wurtzite GaN co-doped with Ca (16.7% of cation sites) and Si (16.7% of cation sites), (0001) monodomain film, in-plane biaxial strain 0%, a single quasi-random Ga32Ca8Si8N48 configuration / r²SCAN+rVV10 / piezoelectric tensor component e33 at fixed internal coordinates -0.74 C/m² / internal-strain term of e33 1.48 C/m² / frozen-ion elastic constant C33 412 GPa
w-ZnO with 12.5% Ga and 6.25% compensating vacancies on the cation sublattice, zero stress, single Zn39Ga6O48 SQS, monodomain state / r²SCAN+rVV10 / piezoelectric tensor component e33 at fixed internal coordinates -0.59 C/m² / internal-strain term of e33 1.98 C/m² / frozen-ion elastic constant C33 306 GPa